Within r2SCAN, K2 O6 Sb1 Ta1 [R3] is found to have a highest principal lattice thermal conductivity (LTC) at 300 K from an r2SCAN phonon BTE calculation of 5.99 W m⁻¹ K⁻¹.
Within r2SCAN+rVV10, As4 Ga2 Ge1 Zn1 [I$\bar{4}$2m] (temperature: 300) is found to have a highest principal lattice thermal conductivity (LTC) at 300 K from an r2SCAN phonon BTE calculation of 27.13 W m⁻¹ K⁻¹, a κ$_L$ (avg., isotopically pure, 300 K, r2SCAN-BTE) of 27.81 W m⁻¹ K⁻¹, a τ$_{4ph}$⁻¹/τ$_{tot}$⁻¹ for heat-carrying modes (r2SCAN-BTE, T = 300 K) of 9.4 %, a cutoff MFP giving half of the total lattice thermal conductivity at 300 K by the BTE with the r2SCAN meta-GGA of 240.1 nm, a r2SCAN phonon thermal conductivity in the a direction at 300 K from Boltzmann transport theory of 27.04 W m⁻¹ K⁻¹ and a BTE-calculated b-direction phonon thermal conductivity κ$_{ph}$ at 300 K in r2SCAN of 27.04 W m⁻¹ K⁻¹.
Within r2SCAN, TlInSe2 [R3m] (temperature: 300) is found to have a highest principal lattice thermal conductivity (LTC) at 300 K from an r2SCAN phonon BTE calculation of 1.05 W m⁻¹ K⁻¹, a κ$_L$ (avg., isotopically pure, 300 K, r2SCAN-BTE) of 0.94 W m⁻¹ K⁻¹, a τ$_{4ph}$⁻¹/τ$_{tot}$⁻¹ for heat-carrying modes (r2SCAN-BTE, T = 300 K) of 16.5 %, a cutoff MFP giving half of the total lattice thermal conductivity at 300 K by the BTE with the r2SCAN meta-GGA of 4.3 nm, a r2SCAN phonon thermal conductivity in the a direction at 300 K from Boltzmann transport theory of 1.05 W m⁻¹ K⁻¹ and a BTE-calculated b-direction phonon thermal conductivity κ$_{ph}$ at 300 K in r2SCAN of 1.05 W m⁻¹ K⁻¹.
CuFeSe2 [P-4m2] (temperature: 300) was studied in r2SCAN (remark: without scattering by spins), where its highest principal lattice thermal conductivity (LTC) at 300 K from an r2SCAN phonon BTE calculation equals 8.72 W m⁻¹ K⁻¹, its κ$_L$ (avg., isotopically pure, 300 K, r2SCAN-BTE) equals 8.43 W m⁻¹ K⁻¹, its r2SCAN phonon thermal conductivity in the a direction at 300 K from Boltzmann transport theory equals 8.72 W m⁻¹ K⁻¹, its BTE-calculated b-direction phonon thermal conductivity κ$_{ph}$ at 300 K in r2SCAN equals 8.72 W m⁻¹ K⁻¹ and its c-axis phonon thermal conductivity κ$_{ph}$ at T = 300 K (Boltzmann transport equation, r²SCAN meta-GGA) equals 7.59 W m⁻¹ K⁻¹.
Within r2SCAN, TaBP2O9 [P2/c] (temperature: 300) is found to have a highest principal lattice thermal conductivity (LTC) at 300 K from an r2SCAN phonon BTE calculation of 21.44 W m⁻¹ K⁻¹, a κ$_L$ (avg., isotopically pure, 300 K, r2SCAN-BTE) of 14.40 W m⁻¹ K⁻¹, a τ$_{4ph}$⁻¹/τ$_{tot}$⁻¹ for heat-carrying modes (r2SCAN-BTE, T = 300 K) of 4.7 %, a cutoff MFP giving half of the total lattice thermal conductivity at 300 K by the BTE with the r2SCAN meta-GGA of 56.2 nm, a r2SCAN phonon thermal conductivity in the a direction at 300 K from Boltzmann transport theory of 12.77 W m⁻¹ K⁻¹ and a BTE-calculated b-direction phonon thermal conductivity κ$_{ph}$ at 300 K in r2SCAN of 21.44 W m⁻¹ K⁻¹.
the beryllium tin telluride Be$_8$SnTe$_{10}$ [P222$_1$] (temperature: 300) was studied in r2SCAN+rVV10, where its highest principal lattice thermal conductivity (LTC) at 300 K from an r2SCAN phonon BTE calculation equals 7.03 W m⁻¹ K⁻¹, its κ$_L$ (avg., isotopically pure, 300 K, r2SCAN-BTE) equals 6.29 W m⁻¹ K⁻¹, its τ$_{4ph}$⁻¹/τ$_{tot}$⁻¹ for heat-carrying modes (r2SCAN-BTE, T = 300 K) equals 11.0 %, its cutoff MFP giving half of the total lattice thermal conductivity at 300 K by the BTE with the r2SCAN meta-GGA equals 26.3 nm, its r2SCAN phonon thermal conductivity in the a direction at 300 K from Boltzmann transport theory equals 1.01 W m⁻¹ K⁻¹ and its BTE-calculated b-direction phonon thermal conductivity κ$_{ph}$ at 300 K in r2SCAN equals 7.03 W m⁻¹ K⁻¹.
wurtzite MgTe [P63mc] (temperature: 300) was studied in r2SCAN+rVV10, where its highest principal lattice thermal conductivity (LTC) at 300 K from an r2SCAN phonon BTE calculation equals 15.11 W m⁻¹ K⁻¹, its κ$_L$ (avg., isotopically pure, 300 K, r2SCAN-BTE) equals 13.98 W m⁻¹ K⁻¹, its τ$_{4ph}$⁻¹/τ$_{tot}$⁻¹ for heat-carrying modes (r2SCAN-BTE, T = 300 K) equals 21.3 %, its cutoff MFP giving half of the total lattice thermal conductivity at 300 K by the BTE with the r2SCAN meta-GGA equals 102.5 nm, its r2SCAN phonon thermal conductivity in the a direction at 300 K from Boltzmann transport theory equals 12.55 W m⁻¹ K⁻¹ and its BTE-calculated b-direction phonon thermal conductivity κ$_{ph}$ at 300 K in r2SCAN equals 12.55 W m⁻¹ K⁻¹.
Ge12 In3 K3 Si8 [Pm$\bar{3}$n] (temperature: 300) was studied in r2SCAN, where its highest principal lattice thermal conductivity (LTC) at 300 K from an r2SCAN phonon BTE calculation equals 4.37 W m⁻¹ K⁻¹, its κ$_L$ (avg., isotopically pure, 300 K, r2SCAN-BTE) equals 4.45 W m⁻¹ K⁻¹, its four-phonon contribution to the total scattering rate of heat-carrying phonons at 300 K (r2SCAN) equals 12 %, its cutoff MFP giving half of the total lattice thermal conductivity at 300 K by the BTE with the r2SCAN meta-GGA equals 132.3 nm, its r2SCAN phonon thermal conductivity in the a direction at 300 K from Boltzmann transport theory equals 4.37 W m⁻¹ K⁻¹ and its BTE-calculated b-direction phonon thermal conductivity κ$_{ph}$ at 300 K in r2SCAN equals 4.37 W m⁻¹ K⁻¹.
lanthanum orthotantalate [P2$_1$/c] (temperature: 300) was studied in r2SCAN, where its highest principal lattice thermal conductivity (LTC) at 300 K from an r2SCAN phonon BTE calculation equals 2.87 W m⁻¹ K⁻¹, its κ$_L$ (avg., isotopically pure, 300 K, r2SCAN-BTE) equals 2.13 W m⁻¹ K⁻¹, its τ$_{4ph}$⁻¹/τ$_{tot}$⁻¹ for heat-carrying modes (r2SCAN-BTE, T = 300 K) equals 10.1 %, its cutoff MFP giving half of the total lattice thermal conductivity at 300 K by the BTE with the r2SCAN meta-GGA equals 8.6 nm, its r2SCAN phonon thermal conductivity in the a direction at 300 K from Boltzmann transport theory equals 1.67 W m⁻¹ K⁻¹ and its BTE-calculated b-direction phonon thermal conductivity κ$_{ph}$ at 300 K in r2SCAN equals 1.86 W m⁻¹ K⁻¹.
Zr4O5N2 [I4cm] was studied in r2SCAN, where its highest principal lattice thermal conductivity (LTC) at 300 K from an r2SCAN phonon BTE calculation equals 7.06 W m⁻¹ K⁻¹.
Within r2SCAN, Al2 O7 Si2 [P2$_1$/c] (temperature: 300) is found to have a highest principal lattice thermal conductivity (LTC) at 300 K from an r2SCAN phonon BTE calculation of 21.31 W m⁻¹ K⁻¹, a κ$_L$ (avg., isotopically pure, 300 K, r2SCAN-BTE) of 19.02 W m⁻¹ K⁻¹, a τ$_{4ph}$⁻¹/τ$_{tot}$⁻¹ for heat-carrying modes (r2SCAN-BTE, T = 300 K) of 7.1 %, a cutoff MFP giving half of the total lattice thermal conductivity at 300 K by the BTE with the r2SCAN meta-GGA of 110.5 nm, a r2SCAN phonon thermal conductivity in the a direction at 300 K from Boltzmann transport theory of 19.36 W m⁻¹ K⁻¹ and a BTE-calculated b-direction phonon thermal conductivity κ$_{ph}$ at 300 K in r2SCAN of 18.83 W m⁻¹ K⁻¹.
the magnesium nickel aluminum oxide Mg$_2$Ni$_2$Al$_2$O$_9$ [P$\bar{3}$c1] (temperature: 300) was studied in r2SCAN, where its highest principal lattice thermal conductivity (LTC) at 300 K from an r2SCAN phonon BTE calculation equals 19.41 W m⁻¹ K⁻¹, its κ$_L$ (avg., isotopically pure, 300 K, r2SCAN-BTE) equals 17.53 W m⁻¹ K⁻¹, its τ$_{4ph}$⁻¹/τ$_{tot}$⁻¹ for heat-carrying modes (r2SCAN-BTE, T = 300 K) equals 2.3 %, its cutoff MFP giving half of the total lattice thermal conductivity at 300 K by the BTE with the r2SCAN meta-GGA equals 58.5 nm, its r2SCAN phonon thermal conductivity in the a direction at 300 K from Boltzmann transport theory equals 15.89 W m⁻¹ K⁻¹ and its BTE-calculated b-direction phonon thermal conductivity κ$_{ph}$ at 300 K in r2SCAN equals 15.89 W m⁻¹ K⁻¹.